DFT results

Formula & Space group & Theory & Result \\
\hline
BaCuSeF & P4/nmm & r2SCAN & EFG V$_{zz}$ (Ba) -0.79 ×10²¹ V/m²; asymmetry parameter of the electric field gradient at Ba 0.00; absolute value of the nuclear quadrupole coupling constant of barium 4.51 MHz; highest ν$_{NQR}$(Ba) 2.26 MHz; EFG V$_{zz}$ (Cu) 1.00 ×10²¹ V/m²; asymmetry parameter of the electric field gradient at Cu 0.00 \\
N$_{2}$H$_{8}$MnSO$_{4}$F$_{3}$ & P2$_{1}$/c & r²SCAN+U+rVV10 & average N Bader charge -1.17 e; average H Bader charge 0.51 e; average Mn Bader charge 2.01 e; average S Bader charge 4.08 e; average O Bader charge -1.41 e; average F Bader charge -0.73 e \\
Sn$_{3}$Cu$_{2}$La$_{2}$ & Cmcm & r2SCAN & Sn 5s orbital occupancy per atom 1.4; occupied Sn 5s band centre relative to E$_{F}$ -7.75 eV; Sn 5p orbital occupancy per atom 2.9; occupied Sn 5p band centre relative to E$_{F}$ -2.66 eV \\
C$_{7}$H$_{10}$N$_{2}$O$_{6}$ & P2$_{1}$ & r²SCAN+rVV10 & average Bader volume per C atom 7.3 Å^3; average Bader volume per H atom 3.7 Å^3; average Bader volume per O atom 16.2 Å^3; average Bader volume per N atom 13.6 Å^3 \\
Zr$_{3}$Y & Pmmn & r2SCAN & E$_{form}$ 0.08 eV atom⁻¹ \\
Pb3WO6 & P21/c & r²SCAN+rVV10 & electron effective mass m* 1.70 m0 \\
C$_{11}$H$_{10}$N$_{2}$O$_{6}$ & P$\bar{1}$ & r²SCAN+rVV10 & average Bader volume per C atom 8.3 Å^3; average Bader volume per H atom 5.9 Å^3; average Bader volume per O atom 15.7 Å^3; average Bader volume per N atom 8.9 Å^3 \\
CaMg6MnO8 & P4/mmm & r²SCAN+U & m$_{n}$* parallel to the (001) plane 0.36 m0; c-axis electron effective mass 0.35 m0 \\
Zr$_{3}$Mg$_{2}$Sc$_{3}$ & Immm & r2SCAN & Sc 3d orbital occupancy per atom 1.8; occupied Sc 3d band centre relative to E$_{F}$ -1.03 eV; Zr 4d orbital occupancy per atom 3.3; occupied Zr 4d band centre relative to E$_{F}$ -1.10 eV \\
(NO2)BiF6 & Cmmm & r²SCAN with spin–orbit coupling & r2SCAN+SOC band gap 3.65 eV \\
NiZrBN & P4/nmm & r2SCAN & average Zr Bader charge 2.05 e; average Ni Bader charge -0.26 e; average B Bader charge 0.30 e; average N Bader charge -2.09 e \\
MgBaO$_{2}$ & Cmcm & r2SCAN & m*$_{h}$,b 1.3 m0; hole mass along the a-axis 1.7 m0; effective mass of holes in the c direction 5.5 m0 \\